Compound; Symmetry; Functional; Remark; Highest zone-center phonon [cm⁻¹]
Cs2IrTe3O12; No. 12; DFT-r2SCAN; without LO-TO splitting; 765
hexagonal Tb(OH)3; P63/m; DFT-r2SCAN; without LO-TO splitting; 3799